1. hexagonal MoReS8W2 (space group P-6m2, #187): GFN1-xTB (tight binding) (remark: doubtful: it relaxed to a cell whose proportions differ from the given one's by over 8%) lowest optical-branch frequency at the BZ center (negative for an imaginary mode) 13.58 cm^-1